Computed values

According to rVV10, CaSrAs₂P₄ (P1) (remark: doubtful: it includes the strain energy of another functional's geometry) has an E_mix (ref. CaAsP₂ and SrAsP₂, both P1̄) of 6.350 meV/atom.